Computed values

With CCSD(T)//ωB97X-D3(BJ), we obtain for the gas-phase dissociative electron attachment e⁻ + Rh(SiH3)(CO)2 → Rh(SiH3)(CO)⁻ + CO (remark: not checked against measurements) a thermochemical threshold energy at 0 K of 0.12 eV.
Calculations on the electron-induced heterolytic cleavage SnHF → SnH⁺ + F⁻ in the gas phase with CCSD(T)//ωB97X-D3(BJ) (remark: not checked against measurements) yield a thermochemical threshold energy at 0 K of 8.90 eV.
With PBE0-D3(BJ)//ωB97X-D3(BJ), we obtain for the gas-phase ion-pair formation e⁻ + Si(NMe2)(OMe) → Si(NMe2)⁺ + OCH3⁻ + e⁻ (remark: not checked against measurements) a thermochemical threshold energy at 0 K of 9.48 eV.
Calculations on the gas-phase dissociative ionization e⁻ + HfOBr → HfO⁺ + Br + 2 e⁻ with B2GP-PLYP-D3(BJ)//ωB97X-D3(BJ) (remark: not checked against measurements) yield a thermochemical threshold energy at 0 K of 11.42 eV.
With CCSD(T)//ωB97X-D3(BJ), we obtain for the gas-phase dissociative electron attachment e⁻ + nBuSH → CH2CH2SH⁻ (as loosely held pieces) + C2H5 (parent molecule: 1-butanethiol) (remark: not checked against measurements) a thermochemical threshold energy at 0 K of 1.60 eV.
With CCSD(T)//ωB97X-D3(BJ), we obtain for the gas-phase dissociative ionization e⁻ + BMe(NMe3) → B(NMe3) + CH3⁺ + 2 e⁻ (remark: not checked against measurements) a thermochemical threshold energy at 0 K of 13.34 eV.
With r²SCAN-D4//ωB97X-D3(BJ), we obtain for the gas-phase dissociative electron attachment e⁻ + CuCl(C2Me2) → CuCl⁻ + MeC≡CMe (C2Me2: 2-butyne) (remark: not checked against measurements) a thermochemical threshold energy at 0 K of 0.57 eV.
With PBE0-D3(BJ)//ωB97X-D3(BJ), we obtain for the gas-phase dissociative electron attachment e⁻ + BMeBr → BBr⁻ + CH3 (remark: not checked against measurements) a thermochemical threshold energy at 0 K of 2.74 eV.
With ωB97M-V//ωB97X-D3(BJ), we obtain for the dissociative attachment process e + NbBr₅ → Br⁻ + NbBr₄ in the gas phase (remark: not checked against measurements) a thermochemical threshold energy at 0 K of -1.35 eV.
Calculations on the gas-phase DEA channel SiH₂(OH) + e⁻ → SiH₂ + OH⁻ with r²SCAN-D4//ωB97X-D3(BJ) (remark: not checked against measurements) yield a thermochemical threshold energy at 0 K of 2.86 eV.
Calculations on the gas-phase ion-pair formation e⁻ + HfCl4(PMe3) → HfCl4⁻ + PMe3⁺ + e⁻ with r²SCAN-D4//ωB97X-D3(BJ) (remark: not checked against measurements) yield a thermochemical threshold energy at 0 K of 7.43 eV.
Calculations on the gas-phase dissociative ionization e⁻ + HfCp(OMe)3 → Hf(OMe)3⁺ + Cp + 2 e⁻ with B2GP-PLYP-D3(BJ)//ωB97X-D3(BJ) (remark: not checked against measurements) yield a thermochemical threshold energy at 0 K of 10.19 eV.
Calculations on the gas-phase ion-pair formation e⁻ + Si(O)MeF → SiOF⁻ + CH3⁺ + e⁻ with PBE0-D3(BJ)//ωB97X-D3(BJ) (remark: not checked against measurements) yield a thermochemical threshold energy at 0 K of 10.87 eV.
With B2GP-PLYP-D3(BJ)//ωB97X-D3(BJ), we obtain for the gas-phase ion-pair formation e⁻ + TiF4(NCMe) → TiF3(NCMe)⁺ + F⁻ + e⁻ (NCMe: acetonitrile) (remark: not checked against measurements) a thermochemical threshold energy at 0 K of 8.84 eV.
Calculations on the gas-phase dissociative ionization e⁻ + WClBr3 → WClBr2 + Br⁺ + 2 e⁻ with PBE0-D3(BJ)//ωB97X-D3(BJ) (remark: not checked against measurements) yield a thermochemical threshold energy at 0 K of 15.04 eV.
With r²SCAN-D4//ωB97X-D3(BJ), we obtain for the gas-phase dissociative ionization e⁻ + CoCp(CO)(N2) → CoCp(N2)⁺ + CO + 2 e⁻ (remark: not checked against measurements; a ground state's spin is unsure) a thermochemical threshold energy at 0 K of 8.98 eV.